## a-SiO2 with a surface OH coverage of 4.1 per nm², tris(cyclopentadienyl)lanthanum adsorbed on a full inhibitor layer of (dimethylamino)trimethylsilane (bound by SiMe3(NMe2) + H* → SiC3H9* + C2H7N; 2.8 per nm²), in-plane cell area 1.45 nm²
transition-state theory on r²SCAN+rVV10 results
remark: not checked against measurements; one patch of a glass that a learned potential made; the slab has a lower form; with estimated vibrations
Arrhenius activation energy for molecular desorption (250 °C): 0.75 eV
log10 of the pre-exponential factor for molecular desorption in s⁻¹ at 250 °C: 17.6
log10[k_des,mol (s⁻¹)] at 150 °C: 8.6
log10[k_des,mol (s⁻¹)] at 250 °C: 10.3
log10[k_des,mol (s⁻¹)] at 350 °C: 11.5

## clean Ru(0001), bis(ethylcyclopentadienyl)ruthenium adsorbed on a full inhibitor layer of (dimethylamino)dimethyl(octyl)silane (bound by SiMe2(nOct)(NMe2) → SiC12H28N* + ½ H2; 1.9 per nm²), less one molecule per cell,, in-plane cell area 1.57 nm²
transition-state theory on r²SCAN+rVV10 results
remark: not checked against measurements; the reference layer relaxed to a lower form; with estimated vibrations
Arrhenius activation energy for molecular desorption (250 °C): 1.25 eV
log10 of the pre-exponential factor for molecular desorption in s⁻¹ at 250 °C: 18.2
log10[k_des,mol (s⁻¹)] at 150 °C: 3.3
log10[k_des,mol (s⁻¹)] at 250 °C: 6.2
log10[k_des,mol (s⁻¹)] at 350 °C: 8.1

## amorphous HfO2 with 6.7 F per nm², bis(ethylcyclopentadienyl)ruthenium adsorbed on a full inhibitor layer of aniline (bound by aniline → aniline*; 3.3 per nm²), less one molecule per cell,, 1.19 nm² cell
transition-state theory on ωB97M-V//r²SCAN+rVV10 results
remark: not checked against measurements; one patch of a glass that a learned potential made; the slab has a lower form; with estimated vibrations
Arrhenius activation energy for molecular desorption (250 °C): 1.12 eV
log10[k_des,mol (s⁻¹)] at 150 °C: 4.9
log10[k_des,mol (s⁻¹)] at 250 °C: 7.4
log10[k_des,mol (s⁻¹)] at 350 °C: 9.2

## W(110), with half a layer of O in threefold hollows (2×1), MoCl5 adsorbed on a full inhibitor layer of butanethiol (bound by BuSH → C4H9S* + ½ H2; 5.3 per nm²), 1.70 nm² cell
transition-state theory on r²SCAN+rVV10 results
remark: not checked against measurements; each molecule is taken to wait as the bound ion; the adsorbed precursor is ionized, so this holds only at about one per cell; with estimated vibrations
Arrhenius activation energy for molecular desorption (400 °C): 1.35 eV
log10 of the pre-exponential factor for molecular desorption in s⁻¹ at 400 °C: 16.8
log10[k_des,mol (s⁻¹)] at 250 °C: 3.8
log10[k_des,mol (s⁻¹)] at 400 °C: 6.8
log10[k_des,mol (s⁻¹)] at 550 °C: 8.6

## a-Si3N4 surface bearing 4.3 NH2 groups and 4.3 NH groups per nm², (1,3-cyclohexadiene)(methylcyclopentadienyl)iridium adsorbed, in-plane cell area 1.16 nm²
transition-state theory on ωB97M-V//r²SCAN+rVV10 results
remark: not checked against measurements; one patch of a glass that a learned potential made; the slab has a lower form
Arrhenius activation energy for molecular desorption (250 °C): 0.96 eV
log10[k_des,mol (s⁻¹)] at 150 °C: 6.7
log10[k_des,mol (s⁻¹)] at 250 °C: 8.9
log10[k_des,mol (s⁻¹)] at 350 °C: 10.4
log10[k_des,mol (s⁻¹)] at 450 °C: 11.4

## amorphous MoO3 with 4.1 OH per nm² (a model of molybdenum's native oxide), HfCl4 adsorbed on a full inhibitor layer of pyridine (bound by pyridine → C5H4N* + H*; 2.0 per nm²), less one molecule per cell,, 1.46 nm² cell
transition-state theory on rev-vdW-DF2//r²SCAN+rVV10 results
remark: not checked against measurements; a better pose may have been missed; one patch of a glass that a learned potential made; with estimated vibrations
Arrhenius activation energy for molecular desorption (250 °C): 1.53 eV
log10[k_des,mol (s⁻¹)] at 150 °C: 0.1
log10[k_des,mol (s⁻¹)] at 250 °C: 3.6
log10[k_des,mol (s⁻¹)] at 350 °C: 5.9

## (110)-oriented silicon terminated with one hydrogen per topmost surface atom, MoOCl4 adsorbed, in-plane cell area 1.25 nm²
transition-state theory on HSE06-D3(BJ)//r²SCAN+rVV10 results
remark: not checked against measurements; an electron probably moves on adsorption; its electronic state is in doubt
Arrhenius activation energy for molecular desorption (250 °C): 0.61 eV
log10[k_des,mol (s⁻¹)] at 150 °C: 9.1
log10[k_des,mol (s⁻¹)] at 250 °C: 10.5
log10[k_des,mol (s⁻¹)] at 350 °C: 11.5
log10[k_des,mol (s⁻¹)] at 450 °C: 12.1

## clean Cu(110), tricarbonyl(trimethylenemethane)ruthenium adsorbed on a full inhibitor layer of aniline (bound by aniline → C6H6N* + ½ H2; 3.7 per nm²), in-plane cell area 1.08 nm²
transition-state theory on optB88-vdW//r²SCAN+rVV10 results
remark: not checked against measurements; with estimated vibrations
Arrhenius activation energy for molecular desorption (250 °C): 0.65 eV
log10[k_des,mol (s⁻¹)] at 150 °C: 9.8
log10[k_des,mol (s⁻¹)] at 250 °C: 11.3
log10[k_des,mol (s⁻¹)] at 350 °C: 12.3

## wurtzite CoO(0001) with 5.7 bridging OH per nm² (a model of cobalt's native oxide), carrying the product of Ru(EtCp)2 → C14H17Ru* + H* (by C-H scission, and then H2O leaves to the gas, taking the surface's OH with it), H2 adsorbed, in-plane cell area 1.40 nm²
transition-state theory on r²SCAN+rVV10 results
remark: not checked against measurements; the precursor's own reaction is doubtful
Arrhenius activation energy for molecular desorption (250 °C): 0.02 eV
log10 of the pre-exponential factor for molecular desorption in s⁻¹ at 250 °C: 12.7
log10[k_des,mol (s⁻¹)] at 150 °C: 12.5
log10[k_des,mol (s⁻¹)] at 250 °C: 12.5
log10[k_des,mol (s⁻¹)] at 350 °C: 12.5
log10[k_des,mol (s⁻¹)] at 450 °C: 12.5

## clean TiN(100) surface, bis(ethylcyclopentadienyl)ruthenium adsorbed on a full inhibitor layer of ethanethiol (bound by EtSH → C2H5S* + ½ H2; 5.0 per nm²), less one molecule per cell,, in-plane cell area 1.78 nm²
transition-state theory on rev-vdW-DF2//r²SCAN+rVV10 results
remark: not checked against measurements; with estimated vibrations
Arrhenius activation energy for molecular desorption (250 °C): 0.74 eV
log10[k_des,mol (s⁻¹)] at 150 °C: 9.5
log10[k_des,mol (s⁻¹)] at 250 °C: 11.2
log10[k_des,mol (s⁻¹)] at 350 °C: 12.3

## a-Al2O3 with a surface OH coverage of 7.2 per nm², MoCl5 adsorbed on a full inhibitor layer of benzoic acid (bound by PhCOOH + OH* → C7H5O2* + H2O; 4.5 per nm²), less one molecule per cell,, in-plane cell area 1.11 nm²
transition-state theory on r²SCAN+rVV10 results
remark: not checked against measurements; one patch of a glass that a learned potential made; the slab has a lower form; with estimated vibrations
Arrhenius activation energy for molecular desorption (400 °C): 0.62 eV
log10 of the pre-exponential factor for molecular desorption in s⁻¹ at 400 °C: 16.5
log10[k_des,mol (s⁻¹)] at 250 °C: 10.5
log10[k_des,mol (s⁻¹)] at 400 °C: 11.9
log10[k_des,mol (s⁻¹)] at 550 °C: 12.7

## clean Mo(110), triisobutylaluminium adsorbed on a full inhibitor layer of aniline (bound by aniline → C6H6N* + ½ H2; 2.6 per nm²), in-plane cell area 1.54 nm²
transition-state theory on r²SCAN+rVV10 results
remark: not checked against measurements; with estimated vibrations
Arrhenius activation energy for molecular desorption (250 °C): 1.03 eV
log10 of the pre-exponential factor for molecular desorption in s⁻¹ at 250 °C: 19.4
log10[k_des,mol (s⁻¹)] at 150 °C: 7.1
log10[k_des,mol (s⁻¹)] at 250 °C: 9.5
log10[k_des,mol (s⁻¹)] at 350 °C: 11.1

## bare C54-TiSi2(001) slab, H2O adsorbed on a full inhibitor layer of ethanol (bound by EtOH → C2H5O* + H*; 5.1 per nm²), in-plane cell area 1.57 nm²
transition-state theory on rev-vdW-DF2//r²SCAN+rVV10 results
remark: r2SCAN+rVV10 missed its lab check on layers' densities and losses; the reference surface relaxed to a lower form; the slab has a lower form
Arrhenius activation energy for molecular desorption (250 °C): 0.28 eV
log10[k_des,mol (s⁻¹)] at 150 °C: 12.3
log10[k_des,mol (s⁻¹)] at 250 °C: 13.0

## amorphous WO3 with 4.1 OH per nm² (a model of tungsten's native oxide), carrying the product of O-H* + Ru(C6H6)(chd) → O-Ru(C6H6)(chd·H)*, H2 adsorbed, in-plane cell area 1.46 nm²
transition-state theory on HSE06-D3(BJ)//r²SCAN+rVV10 results
remark: not checked against measurements; one patch of a glass that a learned potential made
Arrhenius activation energy for molecular desorption (250 °C): 0.02 eV
log10[k_des,mol (s⁻¹)] at 150 °C: 11.9
log10[k_des,mol (s⁻¹)] at 250 °C: 12.0
log10[k_des,mol (s⁻¹)] at 350 °C: 12.0
log10[k_des,mol (s⁻¹)] at 450 °C: 12.0

## hydroxylated m-ZrO2(-111) with 4.5 bridging OH/nm², MoO2Cl2 adsorbed on a full inhibitor layer of butanethiol (bound by BuSH + OH* → C4H9S* + H2O; 3.0 per nm²), in-plane cell area 1.33 nm²
transition-state theory on ωB97M-V//r²SCAN+rVV10 results
remark: not checked against measurements; with estimated vibrations
Arrhenius activation energy for molecular desorption (400 °C): 2.11 eV
log10[k_des,mol (s⁻¹)] at 250 °C: -1.7
log10[k_des,mol (s⁻¹)] at 400 °C: 2.9
log10[k_des,mol (s⁻¹)] at 550 °C: 5.7

## bare Ir(111), tetrakis(dimethylamido)hafnium adsorbed on a full inhibitor layer of aniline (bound by aniline → aniline*; 1.3 per nm²), less one molecule per cell,, 1.59 nm² cell
transition-state theory on r²SCAN+rVV10 results
remark: not checked against measurements; with estimated vibrations
Arrhenius activation energy for molecular desorption (250 °C): 3.31 eV
log10 of the pre-exponential factor for molecular desorption in s⁻¹ at 250 °C: 24.5
log10[k_des,mol (s⁻¹)] at 150 °C: -14.9
log10[k_des,mol (s⁻¹)] at 250 °C: -7.3
log10[k_des,mol (s⁻¹)] at 350 °C: -2.3

## AlN(0001), with NH2 on three in four of the top Al atoms and NH3 on the rest, carrying the product of Mo(cht)(CO)3 → Mo(cht)(CO)2* + CO, H2 adsorbed, in-plane cell area 1.00 nm²
transition-state theory on ωB97M-V//r²SCAN+rVV10 results
remark: not checked against measurements; the polar slab has an unscreened field
Arrhenius activation energy for molecular desorption (250 °C): 0.01 eV
log10[k_des,mol (s⁻¹)] at 150 °C: 12.2
log10[k_des,mol (s⁻¹)] at 250 °C: 12.3
log10[k_des,mol (s⁻¹)] at 350 °C: 12.3
log10[k_des,mol (s⁻¹)] at 450 °C: 12.3

## hydroxylated rutile SnO2(110), with 4.7 terminal OH and 4.7 bridging OH per nm², bis(cyclopentadienyl)ruthenium adsorbed, 1.29 nm² cell
transition-state theory on optB88-vdW//r²SCAN+rVV10 results
remark: not checked against measurements; an electron probably moves on adsorption; sensitive to the slab's thickness
Arrhenius activation energy for molecular desorption (250 °C): 0.74 eV
log10[k_des,mol (s⁻¹)] at 150 °C: 7.6
log10[k_des,mol (s⁻¹)] at 250 °C: 9.3
log10[k_des,mol (s⁻¹)] at 350 °C: 10.4
log10[k_des,mol (s⁻¹)] at 450 °C: 11.2